DFT results

1. clean TiN (100) facet, reaction MoCl5 → MoCl4* + Cl* at a full inhibitor layer of ethanethiol (bound by EtSH → C2H5S* + ½ H2; 5.0 per nm²), less one molecule per cell,, at a gas pressure of 10 Pa, in a 1.78 nm² simulation cell: transition-state theory on rev-vdW-DF2//r2SCAN+rVV10 (remark: not checked against measurements; from a constrained structure, not a true saddle; the product can fall back, so it assumes a further step that takes 1 s; with estimated vibrations) log10 of the net rate per site in s⁻¹, ignoring competing reactions (250 °C) -3.1, log10 of the net rate per site in s⁻¹, ignoring competing reactions (400 °C) -2.3, log10 of the net rate per site in s⁻¹, ignoring competing reactions (550 °C) -1.8
2. amorphous SiO₂ surface bearing 4.1 OH groups per nm², reaction O-H* + SiH2I2 → O-SiHI2* + H2 at a full inhibitor layer of (dimethylamino)trimethylsilane (bound by SiMe3(NMe2) + H* → SiC3H9* + C2H7N; 2.8 per nm²), at a gas pressure of 10 Pa, in a 1.45 nm² simulation cell: transition-state theory on ωB97M-V//r2SCAN+rVV10 (remark: not checked against measurements; one patch of a glass that a learned potential made; the slab has a lower form; with estimated vibrations) log10 of the rate constant of the reaction from the adsorbed state in s⁻¹ (400 °C) -4.3
3. bare Ru(0001) versus aminated monoclinic HfO2(001), with 3.8 bridging NH2 and 3.8 bridging OH per nm², initial uptake of bis(ethylcyclopentadienyl)ruthenium with no inhibitor, 10 Pa precursor partial pressure: transition-state theory on rev-vdW-DF2//r2SCAN+rVV10 (no better than guessing on published processes) (remark: this method missed its lab check on sticking probabilities; first steps on ideal surfaces, not a film's selectivity; the slab has a lower form; this approach missed its lab check on selectivity; uptake on Ru(0001) may be too high; uptake on nitrided HfO2 may be too high) log10 of the uptake rate on Ru(0001) over that on nitrided HfO2 (150 °C) 22.8, log10 of the uptake rate on Ru(0001) over that on nitrided HfO2 (250 °C) 19.3, log10 of the uptake rate on Ru(0001) over that on nitrided HfO2 (350 °C) 17.0
4. clean Cu(111) surface, reaction [C4H9S]* + Ru(PhEt)(Et-chd) → [C4H9S]Ru(PhEt)* + Et-chd (Ru(PhEt)(Et-chd) = (1-ethyl-1,4-cyclohexadiene)(ethylbenzene)ruthenium) at a full inhibitor layer of butanethiol (bound by BuSH → C4H9S* + ½ H2; 6.1 per nm²), less one molecule per cell,, at a gas pressure of 10 Pa, in a 1.48 nm² simulation cell: transition-state theory on r2SCAN+rVV10 (remark: not checked against measurements; from a constrained structure, not a true saddle; its electronic state is in doubt; the final products' energy is unknown; with estimated vibrations) log10 of the net rate per site in s⁻¹, ignoring competing reactions (150 °C) -38.0, log10 of the net rate per site in s⁻¹, ignoring competing reactions (250 °C) -30.7, log10 of the net rate per site in s⁻¹, ignoring competing reactions (350 °C) -25.6
5. amorphous Ta2O5 with 4.7 OH per nm², bis(cyclopentadienyl)dihydridomolybdenum adsorbed, 1.27 nm² cell: optB88-vdW//r2SCAN+rVV10 (remark: not checked against measurements; one patch of a glass that a learned potential made; the slab has a lower form) molecular adsorption energy (negative if bound) -1.46 eV
6. clean W(110) surface, reaction C8H10N* + H2O → PhNMe2 + OH* at a full inhibitor layer of N,N-dimethylaniline (bound by PhNMe2 → C8H10N* + ½ H2; 2.0 per nm²), at a gas pressure of 10 Pa, in a 1.48 nm² simulation cell: transition-state theory on rev-vdW-DF2//r2SCAN+rVV10 (remark: r2SCAN+rVV10 missed its lab check on layers' densities and losses) Arrhenius activation energy of desorption of the gaseous product (250 °C) 1.55 eV, log10 of the rate constant of desorption of the gaseous product in s⁻¹ (250 °C) 5.9
7. amorphous MoO3 with 4.1 OH per nm² (a model of molybdenum's native oxide), reaction C6H11* + H2O → C6H12O + H* at a full inhibitor layer of 3-hexyne (bound by hexyne + H* → C6H11*; 2.7 per nm²), 1.46 nm² cell: r2SCAN+rVV10 (remark: this method missed its lab check on layers' densities and losses; one patch of a glass that a learned potential made) reaction energy (from the separated reactants to the separated products) 0.58 eV
8. distorted cubic TaN(100), bare, reaction C4H12NSi* → CH3* + C3H9NSi* at a full inhibitor layer of bis(dimethylamino)dimethylsilane (bound by SiMe2(NMe2)2 → SiC4H12N* + C2H6N*; 1.3 per nm²), simulation cell cross-section 1.54 nm²: r2SCAN+rVV10 (remark: a structure isn't fully relaxed; the ideal slab's distortion is peculiar to this cell) Si-C distance at the transition state (a bond that the reaction breaks) 2.29 Å, lower bound on the transition state's imaginary frequency 263 cm-1, zero-point correction to the activation barrier -0.06 eV
9. a-Si₃N₄ with 4.3 NH₂/nm² and 4.3 NH/nm², Si(NCO)4 adsorbed, at a gas pressure of 10 Pa, in a 1.16 nm² simulation cell: transition-state theory on r2SCAN+rVV10 (remark: not checked against measurements; one patch of a glass that a learned potential made; the slab has a lower form) log10 of the equilibrium fractional coverage by the intact molecule, ignoring reactions (250 °C) -6.8
10. amorphous HfO₂ surface bearing 6.7 OH groups per nm², reaction O-[C2H6ClSi]* + HfCl4 → O-HfCl3* + [C2H6ClSi]Cl at a full inhibitor layer of dichlorodimethylsilane (bound by SiMe2Cl2 + H* → SiC2H6Cl* + HCl; 3.3 per nm²), less one molecule per cell,, at a gas pressure of 10 Pa, in a 1.19 nm² simulation cell: transition-state theory on rev-vdW-DF2//r2SCAN+rVV10 (remark: not checked against measurements; an unconfirmed saddle; one patch of a glass that a learned potential made; with estimated vibrations) log10 of the rate constant of the reaction from the adsorbed state in s⁻¹ (250 °C) -3.5
11. amorphous Al2O3 with 7.2 OH per nm², bis(acetylacetonato)dioxomolybdenum adsorbed on a full inhibitor layer of (dimethylamino)trimethylsilane (bound by SiMe3(NMe2) + H* → SiC3H9* + C2H7N; 2.7 per nm²), less one molecule per cell,, 1.11 nm² cell: optB88-vdW//r2SCAN+rVV10 (remark: not checked against measurements; crowded by its periodic images; one patch of a glass that a learned potential made; the slab has a lower form) molecular adsorption energy (negative if bound) -1.83 eV
12. bare Rh(111), reaction MoO2Cl2 → MoOCl2* + O* at a full inhibitor layer of butanethiol (bound by BuSH → C4H9S* + ½ H2; 7.0 per nm²), less one molecule per cell,, 0.99 nm² cell: rev-vdW-DF2//r2SCAN+rVV10 (remark: not checked against measurements; its electronic state is in doubt; r2SCAN+rVV10's magnetism here may be an artefact; the reference layer relaxed to a lower form) reaction energy (from the separated reactants to the adsorbed products) 0.99 eV
13. bare Ru(0001), reaction [C4H9S]* + Ru(acac)2(CO)2 → [C4H9S]Ru(acac)2(CO)* + CO (Ru(acac)2(CO)2 = bis(acetylacetonato)dicarbonylruthenium) at a full inhibitor layer of butanethiol (bound by BuSH → C4H9S* + ½ H2; 5.7 per nm²), less one molecule per cell,, 1.57 nm² cell, gas at 10 Pa: transition-state theory on rev-vdW-DF2//r2SCAN+rVV10 (remark: not checked against measurements; from a constrained structure, not a true saddle; with estimated vibrations) log10 of the rate constant of the reaction from the adsorbed state in s⁻¹ (250 °C) -36.4
14. Cu₂O(100) surface bearing 5.6 bridging OH groups per nm², representing the native oxide of copper, H2O adsorbed on a full inhibitor layer of ethanol (bound by EtOH + OH* → C2H5O* + H2O; 5.6 per nm²), simulation cell cross-section 1.43 nm²: r2SCAN+rVV10 shortest distance from the molecule's H to the surface's O 1.86 Å, net Bader charge of the adsorbed molecule -0.02 e
15. amorphous RuO₂ film on Ru(0001) bearing 3.8 OH/nm² (model of the native oxide on Ru), bis(cyclopentadienyl)ruthenium adsorbed, at a gas pressure of 10 Pa, in a 1.57 nm² simulation cell: transition-state theory on optB88-vdW//r2SCAN+rVV10 (remark: not checked against measurements; its electronic state is in doubt; one patch of a glass that a learned potential made) log10 of the equilibrium fractional coverage by the intact molecule, ignoring reactions (250 °C) -2.8
16. clean Co(0001) surface, tetrakis(ethylmethylamido)hafnium adsorbed, simulation cell cross-section 1.47 nm²: optB88-vdW//r2SCAN+rVV10 (remark: not checked against measurements) molecular adsorption energy (negative if bound) -2.28 eV
17. wurtzite CoO(0001) with 5.7 bridging OH per nm² (a model of cobalt's native oxide), reaction HfCl4 → HfCl4* (between the inhibitors) at a full inhibitor layer of butylphosphonic acid (bound by BuPO3H2 → PC4H10O3* + H*; 2.8 per nm²), 1.40 nm² cell, gas at 10 Pa: transition-state theory on r2SCAN+rVV10 (remark: not checked against measurements; from a constrained structure, not a true saddle; the top is only an upper limit; the top may be a constrained point on the way into the layer; with estimated vibrations) log10 of the prefactor of the reaction from the adsorbed state in s⁻¹ (250 °C) 13.1
18. clean Mo(110) surface, reaction MoO2Cl2 → MoO2Cl* + Cl* at a full inhibitor layer of benzoic acid (bound by PhCOOH → C7H5O2* + ½ H2; 2.0 per nm²), less one molecule per cell,, simulation cell cross-section 1.54 nm²: rev-vdW-DF2//r2SCAN+rVV10 (remark: not checked against measurements) reaction energy (from the separated reactants to the adsorbed products) -5.11 eV
19. amorphous Si₂N₂O slab bearing NH₂ (1.7 nm⁻²), OH (3.4 nm⁻²) and NH (3.4 nm⁻²), bis(ethylcyclopentadienyl)ruthenium adsorbed on a full inhibitor layer of (dimethylamino)trimethylsilane (bound by SiMe3(NMe2) + H* → SiC3H9* + C2H7N; 2.5 per nm²), simulation cell cross-section 1.18 nm²: transition-state theory on r2SCAN+rVV10 (remark: not checked against measurements; one patch of a glass that a learned potential made; the slab has a lower form; with estimated vibrations) Arrhenius activation energy of molecular desorption (250 °C) 0.56 eV, log10 of the prefactor of molecular desorption in s⁻¹ (250 °C) 18.2, log10 of the rate constant of molecular desorption in s⁻¹ (150 °C) 11.5, log10 of the rate constant of molecular desorption in s⁻¹ (250 °C) 12.8
20. bare (010) surface plane of NiSi (Pnma indexing, shortest cell edge along b), reaction [C4H9S]* + Hf(NMe2)4 → NMe2* + [C4H9S]Hf(NMe2)3 (Hf(NMe2)4 = tetrakis(dimethylamido)hafnium) at a full inhibitor layer of butanethiol (bound by BuSH → C4H9S* + H*; 4.4 per nm²), simulation cell cross-section 1.13 nm²: r2SCAN+rVV10 (remark: not checked against measurements; crowded by its periodic images; from a constrained structure, not a true saddle; the slab has a lower form) activation barrier (from the adsorbed state) 4.11 eV
21. Si(110):H with one Si–H bond per top-layer atom, reaction Si-H* + HfCl4 → Si-Cl* + HfHCl3, simulation cell cross-section 1.25 nm²: r2SCAN+rVV10 Si-Cl distance at the transition state (a bond that the reaction forms) 2.59 Å, Hf-H distance at the transition state (a bond that the reaction forms) 1.92 Å, Si-H distance at the transition state (a bond that the reaction breaks) 1.64 Å, Hf-Cl distance at the transition state (a bond that the reaction breaks) 2.47 Å, lower bound on the transition state's imaginary frequency 87 cm-1, zero-point correction to the transition-state energy (relative to the separated reactants) 0.01 eV
22. hydroxylated hexagonal La2O3(0001), with 10.0 OH per nm², reaction Ru(tmm)(CO)3 → RuC7H6O3* (in which the surface's O-H bond parts; Ru(tmm)(CO)3 = tricarbonyl(trimethylenemethane)ruthenium) at a full inhibitor layer of butanethiol (bound by BuSH + OH* → C4H9S* + H2O; 5.8 per nm²), 1.20 nm² cell: rev-vdW-DF2//r2SCAN+rVV10 (remark: not checked against measurements; from a constrained structure, not a true saddle; the slab has a lower form; the surface has many forms, and lower ones may exist) transition-state energy (relative to the separated reactants) 5.68 eV, activation barrier (from the adsorbed state) 5.95 eV, shift of the transition-state energy by the inhibitor (inhibited less uninhibited surface, each at its best site) 5.69 eV